We ran DFT (r2SCAN) on a triclinic Ti11O18(010) slab (P1) and found that its meta-GGA (r2SCAN) adsorption energy for *H is -0.778 eV.
When monoclinic SrGaTaO5 (C2/c) is calculated with hybrid DFT (HSE06), the calculated minimum direct energy gap is 5.34 eV, the calculated band-gap energy (incl. SOC) is 5.24 eV, the crystallographic density D_x is 6.33 g/cm³ and the energy relative to the most stable decomposition products is -12 meV atom⁻¹.